In experiments on BeO (P63mc), the electron affinity is 1.5 eV. PBE+D3 predicts that a (001) slab of β-BeO (t_film = 12.1 Å) has an E_vac − E_CBM of 1.48 eV.
LDA predicts that a nanosheet of SnGeCr2Te6 (remark: doubtful) has an electron work function of 4.81 eV.
PBE+D4 predicts that Ba2TeSe (space group P4/mmm) has an energy of mixing ΔE_mix (reference states: BaTe and BaSe, both in space group Fm-3m) of 51.28 meV per atom.
MACE-MPA-0 (machine-learned potential) predicts that a (010) slab of Sc2YLaO6 (space group Cm) (t_film = 6.8 Å) has a surface energy γ of 1.09 J m⁻².
In the lab, bulk Pt0.5Ni0.5 (alloy, disordered fcc, Fm-3m) shows a band gap of 0 eV (a metal, no gap). PBE predicts that a (10-10) slab of PtNi (space group R-3m) (t_film = 6.3 Å) has a calculated band gap of 0.00 eV.
In experiments on VO2 (monoclinic), the band gap is 0.7 eV (semiconducting phase below 67 C). HSE03 predicts that rutile VO2 (space group P4_2/mnm) has a calculated band gap of 0.00 eV.
PBEsol predicts that Ge2NbTiO8 (space group C222) (remark: doubtful) has a D(E) averaged from about 0.4 eV below to about 0.4 eV above EF of 0.327 states/eV per atom and a near-EF spin polarization of 35.12 %.
PBE gives NiCoTiSi6 (space group P3m1) a cell parameter a of 3.691 Å and a lattice parameter c of 10.86 Å.
r2SCAN predicts that Ge substituting for Si in a sheet of SnSiTe (12.5% Ge) has a D(E) averaged from about 0.4 eV below to about 0.4 eV above EF of 0.385 states/eV per atom.
r²SCAN+rVV10 predicts that a nanosheet of GaS (space group R-3m) (3 monolayers) has an E_vac − E_CBM of 3.70 eV.
PBE+D3(BJ) predicts that a nanosheet of NbFeTe3 (space group P2_1/m) (1L) has a cleaving energy of 0.55 J m⁻².
PBE+U predicts that MnFeS2O8 (space group C2/m) has an electron band mass of 0.46 mₑ.
PBE+D4 predicts that the (110) surface of diaspore (HAlO2) (space group Pnma) (6.9 Å film) has a calculated band gap of 3.14 eV.
PBE predicts that a (0001) slab of hexagonal La2O3 (space group P-3m1) (t_film = 18.6 Å) has an ionisation energy of 5.52 eV.
PBE gives SnMg4Si3N8 (space group R3m) a heat of formation of -0.63 eV/atom.
WC gives the (100) surface of SiSn (space group Ama2) (4.2 Å film, hydrogen-capped) an ionisation energy of 4.93 eV.